DFT results

compound, symmetry, system, functional, remark, surface energy [J/m^2], experiment
V2WMo2, R-3m, "(0001) surface, 13.3 Å film", r2SCAN+SOC, -, 3.3, -
ScHf2NiCu2Al3, Amm2, "(010) surface, 5.6 Å film", MACE-MPA-0 (machine-learned potential), -, 2.0, -
FeRh3Al2(101) slab, P4/mmm, film thickness 11.2 Å, N12, doubtful: it includes the strain energy of another functional's geometry, 2.6, -
IrGaGe2(110) slab, Cmcm, film thickness 10.7 Å, HSEsol, doubtful: it includes the strain energy of another functional's geometry, 1.4, -
VW3(110) slab, Fm-3m, film thickness 8.8 Å, mBEEF, doubtful: it includes the strain energy of another functional's geometry, 3.4, -
InAl2N3(010) slab, Cc, film thickness 4.9 Å, r2SCAN meta-GGA, -, 2.1, -
Ba2Pb, Pnma, "(001) surface, 21.2 Å film", rev-vdW-DF2, doubtful: it includes the strain energy of another functional's geometry, 0.7, -
CaZn(110) slab, Pm-3m, film thickness 10.2 Å, DFT-LDA, doubtful: it includes the strain energy of another functional's geometry, 0.8, -
PuIn(110) slab, P4/mmm, film thickness 13.2 Å, DFT (PBEsol), -, 1.1, -
Pt3Cu(110) slab, P4/mmm, film thickness 9.7 Å, DFT (PBEsol), -, 2.2, -
In(10-10) slab, P6_3/m, film thickness 10.1 Å, HSE06 hybrid DFT, doubtful: it includes the strain energy of another functional's geometry, 0.3, In (I4/mmm): mean surface energy = 0.63 J/m² (generally measured just below the melting point)
Fe2PtNi(11-20) slab, R-3m, film thickness 5.2 Å, EAM (force field), -, 2.4, -
K2SCl6, C2/m, "(110) surface, 11.1 Å film", LDA (VWN), doubtful: it includes the strain energy of another functional's geometry, 0.1, -
Zr2Pt2AlBi, I-42d, "(110) surface, 8.9 Å film", r2SCAN+SOC, doubtful: it includes the strain energy of another functional's geometry, 1.7, -
Ca6Zn5Sn(100) slab, Immm, film thickness 7.7 Å, r2SCAN+D3(BJ), -, 0.9, -
CoPd2Ni5(001) slab, Immm, film thickness 7.5 Å, DFT (PBEsol), -, 2.4, -